Within HISS, interstitial H near the interface of SiO2 on relaxed Si0.5Ge0.5(001) (1.0 Å into the amorphous SiO2 from interface 2, bonded to 1 Ge + 1 Si at charge +1, bonded to 1 Si at charge -1) (remark: one site in one model; shallow levels aren't counted) is found to have a lowest-energy charge state with the Fermi level at the Si0.5Ge0.5 valence band edge of 1 e and a stable charge state at the CBM of Si0.5Ge0.5 of -1 e.